bare W(110) surface, Mo(CO)6 adsorbed on a full inhibitor layer of methanesulfonic acid (bound by MeSO3H → CH3SO3* + ½ H2; 6.1 per nm²), supercell area of 1.48 nm²; r²SCAN+rVV10 (remark: not checked against measurements); molecular adsorption energy (negative if bound) -0.37 eV
hexagonal Re [No. 194], hydrogen hopping between interstitial positions, highest-energy TS for 3D migration, H neighbors: 3 Re; DFT (r2SCAN); Bader charge of H -0.38 e; Bader volume of H 2.8 Å³
*CH3N → *CH3 + *N on theta-CuAl2(001) (Al-terminated); harmonic transition-state theory on rev-vdW-DF2 (remark: this method missed its lab check on barriers); log10 of the forward rate constant in s⁻¹ (200 °C) -4.1; log10 of the forward rate constant in s⁻¹ (300 °C) -1.0; log10 of the forward rate constant in s⁻¹ (400 °C) 1.2; log10 of the backward rate constant in s⁻¹ (300 °C, per site at unit coverages) -3.5
pseudomorphic Au overlayer on Zn(0001), θ = 1 ML; r²SCAN+rVV10; work function 4.94 eV; shortest distance from the first layer to substrate Zn 2.82 Å; Bader charge per atom of the first layer -0.09 e; magnitude of the top layer's Hirshfeld spin moment per atom 0.00 μB; top layer's d-band centre relative to the Fermi level -4.46 eV
(011) twin boundary in MnP-type NiSi with interstitial carbon, solute concentration per unit boundary area: 1.51 nm⁻²; r²SCAN + Landauer transport (remark: this method missed its lab check on pure metals' clean boundaries; may not be converged); specific resistance added to the clean boundary's -0.17 fΩ m²; specific resistance 1.66 fΩ m²; mean electron reflection probability 48.4 %; Landauer conductance per area 0.2907 ×10¹⁵ S/m²
parallel bilayer of H-MoTe2 in AbA AbA stacking, biaxial strain ε = +1%, site order: bottom to top, uppercase = anion; rev-vdW-DF2 (remark: not checked against measurements; sensitive to the choice of valence shells); energy relative to AbA BcB stacking 96.08 meV per unit cell; interlayer spacing between the facing atomic planes 4.169 Å
Si3N4(0001) (β phase) covered by NH2 at 6.0 per nm² and NH at 6.0 per nm², etch step (*N)SiF3 + H2O(g) + H2O(g) → *NH + H2O(g) + SiF3(OH)(g) (H2O breaking the last Si-N back bond, with a second H2O as the proton's relay; once the site has reacted with 2 HF; the site also has a dative bond), cell area 1.50 nm²; transition-state theory on rev-vdW-DF2//r²SCAN+rVV10 (remark: r2SCAN+rVV10 missed its lab check on barriers; a higher saddle may lie on the way; other bonds change too; the reference surface relaxed to a lower form); log10 of the rate constant of crossing the barrier in s⁻¹ (from the adsorbed state, 25 °C) -3.8; log10 of the rate constant of crossing the barrier in s⁻¹ (from the adsorbed state, 250 °C) 2.1; log10 of the rate constant of crossing the barrier in s⁻¹ (from the adsorbed state, 600 °C) 5.2
the aqueous oxidation of the Si-Si bond of Si(OH)2F-SiH3 (a cluster model of silicon) by peracetic acid, 3 further explicit waters, etchant at 1 mol/L, multistep oxidation; ωB97M-V/SMD//B3LYP-D4 (remark: this method missed its lab check); gas-phase electronic part of the Gibbs energy barrier at 25 °C -4.2 kJ/mol; continuum solvation part of the Gibbs energy barrier at 25 °C 4.2 kJ/mol; zero-point part of the Gibbs energy barrier at 25 °C 7.5 kJ/mol; thermal enthalpy part of the Gibbs energy barrier at 25 °C -3.9 kJ/mol; entropic (-TΔS) part of the Gibbs energy barrier at 25 °C 61.2 kJ/mol
gas-phase dissociation LaCl2(NEtMe) → LaCl2 + NEtMe; r²SCAN-D4//ωB97X-D3(BJ) (remark: not checked against measurements); bond dissociation energy at 0 K 3.54 eV
surface reaction TiHCl3* + H* → TiCl3* + H2* on the Al-terminated Al3Ti(110) surface; rev-vdW-DF2 (remark: the saddle is only one stage's, and another may be higher; DFT didn't follow the whole path); Ti-H distance in the transition state (breaking bond) 1.82 Å; H-H distance in the transition state (forming bond) 1.25 Å; magnitude of the transition state's imaginary frequency (rigid slab) 589 cm-1; net Bader charge on the adsorbate in the transition state -1.69 e; zero-point correction to the forward barrier -0.05 eV
gaseous V(NH2)3, name: triamidovanadium; ωB97M-V//ωB97X-D3(BJ); V 3d share of the orbital emptied by vertical ionization 82 %; V 4s share of the orbital emptied by vertical ionization 12 %; root-mean-square radius of the orbital emptied by vertical ionization 1.1 Å
an isolated pair of neutral Mo and Ag atoms, lowest electronic state found, head-on collision, by centre-of-mass energy; scalar-relativistic CCSD(T) (remark: not checked against measurements; less sure, as one determinant describes the pair poorly); distance of closest approach (at 3 eV) 1.930 Å; distance of closest approach (at 10 eV) 1.701 Å; distance of closest approach (at 3000 eV) 0.4914 Å